First-principles data

Calculations on ordered Hf0.5Zr0.5Ga (C2) (-4.5% biaxial strain in the (100) plane) with DFT-LDA yield a density of states N(E) averaged over approximately E_F ± 0.4 eV of 0.630 states/eV per atom. Calculations on WSnS4 (Pmmn) with HSE06+D3(BJ) yield a density of states N(E) averaged over approximately E_F ± 0.4 eV of 0.197 states/eV per atom. With PBEsol+SOC, we obtain for ScPdSb2 (P4/nmm) a density of states N(E) averaged over approximately E_F ± 0.4 eV of 0.586 states/eV per atom. Calculations on PtRu5Al6 (Cmmm) with MS0 yield a density of states N(E) averaged over approximately E_F ± 0.4 eV of 0.544 states/eV per atom.